DFT results

Crystal  Case  Functional  Metastable transition level above valence band (+1/0) [eV]  Metastable transition level above valence band (0/-1) [eV]
monoclinic hafnium oxide  Sn–Li defect pair (Sn_Hf–Li_i)  DFT (r2SCAN)  3.78  3.34